1. lithium orthotantalate (C2/m, #12), (010) surface, 7.6 Å slab: r²SCAN surface energy σ 1.66 J/m^2
2. fischesserite (Ag3AuSe2), Mg_Au center, site fraction 1/4: mBEEF (remark: doubtful: it includes the strain energy of another functional's geometry) substitution energy E_sub -0.56 eV
3. La6RhCo (R-3, #148), Ni_Rh center, site fraction 1/4: r2SCAN+rVV10 (remark: doubtful: this method may have relaxed the cell to another structure than the given one) D(E) averaged from about 0.4 eV below to about 0.4 eV above EF 1.041 states/eV per atom
4. SrNbO3 (R-3c, #167), neutral V_Nb center, 40-site supercell: MS-B86bl (remark: doubtful) D(E) averaged from about 0.4 eV below to about 0.4 eV above EF 0.132 states/eV per atom
5. cubic titanium disulfide, Ir_Ti center, site fraction 1/16: r²SCAN substitution energy E_sub 3.61 eV
6. AuSn2 (C2/c, #15), Bi_Sn center, site fraction 1/16: BLYP (remark: doubtful: it includes the strain energy of another functional's geometry) substitution energy E_sub 0.02 eV
7. Cu2SiS3 (Cmc21), (110) surface, 5.4 Å film: r²SCAN conduction band minimum below the vacuum level 4.55 eV
8. Ca3Pd2In3Ge (P31m, #157), neutral V_In center, 27-site supercell: r²SCAN mean radial displacement of the defect's first coordination shell (positive outward) 0.009 angstrom, maximum host-atom displacement 0.306 angstrom
9. Ta3PbS6 (P6_3/mcm, #193): AM05 D(E) averaged from about 0.4 eV below to about 0.4 eV above EF 0.310 states/eV per atom
10. Co2Pt3Ni4 (C2/m, #12), (001) surface, 11.1 Å slab: r²SCAN D(E) averaged from about 0.2 eV below to about 0.2 eV above EF 0.925 states/eV per atom, spin polarization around the Fermi energy -69.09 %, largest local spin magnetic moment μ_spin 2.153 Bohr magnetons
11. Rb2WF4Cl2 (C2/m, #12): optPBE-vdW theoretical Eg 0.00 eV
12. RbNbCl6 (R-3): PET-OMAD-S (machine-learned potential) enthalpy of formation -1.52 eV/atom
13. ordered In0.125Ga0.625Al0.25P (Pm, #6), neutral H_i center, relative to the pure elements, supercell of 32 atoms: HSE (remark: doubtful: it includes the strain energy of another functional's geometry) formation enthalpy 2.37 eV
14. Ba3Sr2Ca (Cmmm, #65), neutral Sr_i center, 24-site supercell: r²SCAN maximum host-atom displacement 2.958 angstrom
15. Hf2TiN2 (C2/m, #12), (001) surface, 22.5 Å slab: GGA-PBEsol work function φ 3.16 eV
16. Li2MgGeTe4 (I-4, #82), neutral V_Ge center, 32-site supercell: r²SCAN mean radial displacement of the defect's first coordination shell (positive outward) -0.372 angstrom, maximum host-atom displacement 0.990 angstrom